Calculated properties

compound & space group & system & functional & remark & result \\
\hline
Ti5WGe2Si2 & Cmmm & (100) surface, 5.3 Å film & r2SCAN meta-GGA & - & nearest-neighbor distance averaged over all atoms 2.597 Å; film thickness t from the outermost nuclear positions 4.084 Å; minimum nearest-neighbour distance 2.520 Å \\
La$_2$Au$_4$GaGe$_3$ & P$\bar{4}$m2 & - & HSEsol & - & mean density of states in a window of roughly ±0.4 eV centred on E$_F$ 0.279 states/eV per atom \\
ScPtPdZn & I$\bar{4}$m2 & neutral vacancy on the platinum sublattice (VPt), 32-atom supercell, referenced to the pure elements & OFR2 & doubtful: it includes the strain energy of another functional's geometry & formation energy E$_f$ 2.50 eV \\
Zr5Ru & P4/mmm & (110) surface, 6.9 Å film & r2SCAN meta-GGA & - & calculated VBM–CBM gap 0.00 eV \\